Calculated properties

* Pd8PtIn2 (C2/m, No. 12): r²SCAN colour CIELAB (L*) 83, colour CIELAB (a*) 1, colour CIELAB (b*) 4, colour CIELAB (C*) 4
* MnTaS4 (C2/m, No. 12): r²SCAN+rVV10 colour CIELAB (L*) 68, colour CIELAB (a*) -3, colour CIELAB (b*) 1, colour CIELAB (C*) 3
* Ni6RhPt (P4/mmm): r²SCAN colour CIELAB (L*) 87, colour CIELAB (a*) -1, colour CIELAB (b*) 0.00, colour CIELAB (C*) 1
* YMg4Pd5 (P4/mmm, No. 123): r²SCAN colour CIELAB (L*) 84, colour CIELAB (a*) -1, colour CIELAB (b*) 10, colour CIELAB (C*) 10
* VMnSi4 (C2/m, No. 12): r²SCAN colour CIELAB (L*) 73, colour CIELAB (a*) -1, colour CIELAB (b*) -2, colour CIELAB (C*) 2
* MnRhGa2 (P4/mmm): r²SCAN colour CIELAB (L*) 73, colour CIELAB (a*) 5, colour CIELAB (b*) 1, colour CIELAB (C*) 5
* Sn6P2TeSe3 (C2/m): r²SCAN+rVV10 colour CIELAB (L*) 87, colour CIELAB (a*) -2, colour CIELAB (b*) 2, colour CIELAB (C*) 3
* IrGa (P213): r²SCAN colour CIELAB (L*) 75, colour CIELAB (a*) -1, colour CIELAB (b*) 6, colour CIELAB (C*) 6